- AlGa₄InSb₆ in P3m1, no. 156, neutral Va_Sb (site 1 of 6), relative to the pure elements, supercell of 36 atoms: r2SCAN (remark: doubtful) formation energy 3.2 eV
- A15 GaNb₃, neutral Va_Ga, Nb-rich limit, 32-atom supercell: PBEsol formation energy 3.2 eV